rock-salt NaBr (Fm-3m), +3% biaxial strain in the (001) plane by GW (G₀W₀@PBE) -> theoretical bandgap energy 6.41 eV; vs measured: unstrained NaBr (NaCl structure, Fm-3m): band gap = 7.5 eV (approximate value)
tetragonal Zr2NS (P4/mmm) by DFT-PBEsol -> theoretical bandgap energy 0.00 eV
orthorhombic CdPbSSe (Pmm2), on the lattice of CdHgSSe by DFT-PBEsol -> theoretical bandgap energy 0.23 eV
cubic Sr2HfFeO6 (Fm-3m), no spin by revPBE -> theoretical bandgap energy 0.00 eV
orthorhombic RhCo3 (Cmmm) by RPBE -> theoretical bandgap energy 0.00 eV
tetragonal InNaO (P-42m) by DFT-HSE06 (remark: doubtful: the step to a band edge, which was taken from another method's bands, may not hold here) -> theoretical bandgap energy 0.00 eV
monoclinic Ta5TiC3Si3 (Cm), -2.25% biaxial strain in the (001) plane by DFT-PBEsol -> theoretical bandgap energy 0.00 eV
NaCrP2S7 (C2), +2.4% biaxial strain in the (001) plane by PBE0 -> theoretical bandgap energy 3.49 eV
parascandolaite (potassium magnesium fluoride), +3% biaxial strain in the (001) plane, other dimensions held by HSE06@PBE -> theoretical bandgap energy 9.07 eV
tetragonal Ti2CoCu (P4/mmm), -1% uniaxial strain along [100] by DFT-r2SCAN -> theoretical bandgap energy 0.00 eV
tetragonal WCo3PtNi3 (P-4m2) by DFT (LDA) -> theoretical bandgap energy 0.00 eV
orthorhombic Ba2Si3 (Imm2), on the lattice of Ba2Ge3 by DFT-r2SCAN -> theoretical bandgap energy 0.00 eV
monoclinic WTeMo2O12 (Cm), -1% biaxial strain in the (001) plane by HSE06@PBE -> theoretical bandgap energy 2.57 eV
tetragonal BaSrHf2O6 (P4/mmm), P4/mmm order with 67% unlike pairs by r2SCAN0 -> theoretical bandgap energy 6.20 eV
Nb2WMo2 (R-3m), -3% biaxial strain in the (0001) plane, other dimensions held by DFT-r2SCAN -> theoretical bandgap energy 0.00 eV
trigonal Cd3S2Te (P3m1), -3% biaxial strain in the (0001) plane by DFT-r2SCAN (remark: doubtful: the gap is so narrow that the bands may be crossed or inverted) -> theoretical bandgap energy 0.13 eV
trigonal PtCoPd (P3m1) by DFT (LDA) -> theoretical bandgap energy 0.00 eV
TiTaC2 (P4/mmm) by LDA (VWN) -> theoretical bandgap energy 0.00 eV
cubic Si5Ge3 (P-43m) by DFT-PBE -> theoretical bandgap energy 0.62 eV
B2 cesium hydride, +2.25% shear strain between [110] and [001] by DFT (LDA) -> theoretical bandgap energy 2.41 eV; vs measured: CsH (Fm-3m): band gap = 4.4 eV (at zero pressure)
HfSeTe, atomically thin sheet by DFT-HSE06 -> theoretical bandgap energy 0.18 eV
trigonal magnesium bromide (P-3m1), on the lattice of MgCl2 by HSE06@PBE -> theoretical bandgap energy 5.97 eV
monoclinic HfTi2SiO8 (C2/m) by LDA+U -> theoretical bandgap energy 2.17 eV
orthorhombic MgCuPBr (Pmm2) by DFT-PBE -> theoretical bandgap energy 0.00 eV
orthorhombic Cs2PbSe3 (Cmcm), on the lattice of Cs2PbS3 by DFT-PBE -> theoretical bandgap energy 0.00 eV
YLuO3 (P3m1), on the lattice of LaLuO3 by DFT-PBE -> theoretical bandgap energy 3.72 eV
tetragonal PZT 50/50 (P4/mmm) by DFT-r2SCAN -> theoretical bandgap energy 2.67 eV
orthorhombic CdHgSeTe (Pmm2), +1.8% shear strain between [001] and [010] by DFT-r2SCAN (remark: doubtful: the gap is so narrow that the bands may be crossed or inverted) -> theoretical bandgap energy 0.09 eV
tetragonal CdSnO2 (P4mm) by DFT (LDA) -> theoretical bandgap energy 0.44 eV
monoclinic CrZn13 (C2/m) by SCAN -> theoretical bandgap energy 0.00 eV
hexagonal CrTi6C4Zr (P-6m2) by DFT-PBEsol -> theoretical bandgap energy 0.00 eV
rhombohedral Zn2PbGeO6 (R3) by HSE06@PBE (remark: doubtful: the step to a band edge, which was taken from another method's bands, may not hold here) -> theoretical bandgap energy 1.52 eV